First-principles data

Within harmonic transition-state theory on rev-vdW-DF2, RhF₆(ads) → RhF₅(ads) + F(ads) on Rh(111) at an Al precoverage of 11.9 nm⁻² (1.01 nm² cell) (remark: this method missed its lab check on clean surfaces' barriers; the search may have missed a lower arrangement of the layer; may be too fast, as any rise to the separated fragments isn't counted; further bonds break past the saddle) is found to have a log10 of the reaction probability per gas-surface collision at 300 °C of 0.0.